We ran PBEsol ΔSCF on r²SCAN+rVV10 geometries on a surface O atom (bonded to H and Si, and to Hf of the adsorbate; level with the adsorbate-free surface's top heavy atom) beside the adsorbed product of the step O-Hf(NEtMe)3* + O3 → O-Hf(NEtMe)2(NMeCHMe-OOOH)* (earlier: Hf(NEtMe)4 binds at O-H and loses NEtMe as HNEtMe) on hydroxylated α-cristobalite SiO2(101) (single silanols, 4.9 OH/nm²) (coverage 0.61 per nm²) (remark: its lab check passed, but had no case like this; the product may have lower forms) and found that its core-level O 1s binding energy (from the vacuum level of the adsorbate-free surface, calibrated to one measured line) is 538.79 eV and its core-level O 1s binding-energy shift (relative to the substrate's own line) is 0.84 eV.
We ran PBEsol ΔSCF on r²SCAN+rVV10 geometries on an O atom (bonded to H and C, and to Hf of the surface; donating an H bond to O) of intact adsorbed BuOH on hydroxyl-covered monoclinic HfO2(-111) with OH densities of 2.3 nm⁻² (terminal) and 2.3 nm⁻² (bridging) (coverage 0.76 per nm²) (remark: its lab check passed, but had no case like this) and found that its core-level O 1s binding energy (from the vacuum level of the adsorbate-free surface, calibrated to one measured line) is 537.94 eV and its core-level O 1s binding-energy shift (relative to the substrate's own line) is 2.59 eV.
When an O atom (bonded to N, and to Al of the surface) of intact adsorbed N2O on clean α-Al2O3(0001) (coverage 0.73 per nm²) is calculated with PBEsol ΔSCF on r²SCAN+rVV10 geometries (remark: less sure, as electrons probably drifted into a level that the hole pulls down), the core-level O 1s binding energy (from the vacuum level of the adsorbate-free surface, calibrated to one measured line) is 541.62 eV and the core-level O 1s binding-energy shift (relative to the substrate's own line) is 6.16 eV.
We ran PBEsol ΔSCF on r²SCAN+rVV10 geometries on a surface O atom (bonded to H and Ga, and to Si of the adsorbate; donating an H bond to O; 0.3 Å above the adsorbate-free surface's top heavy atom) beside intact adsorbed SiMe3Cl on a-InGaZnO4 (6.9 OH/nm²) (coverage 0.86 per nm²) (remark: its lab check passed, but had no case like this; one small patch, and a learned potential made the glass; the surface is metastable, as it has a lower form; partly dissociated, with a bond stretched by over 18%; at best metastable, as a reacted form is lower) and found that its core-level O 1s binding energy (from the vacuum level of the adsorbate-free surface, calibrated to one measured line) is 537.38 eV and its core-level O 1s binding-energy shift (relative to the substrate's own line) is 2.74 eV.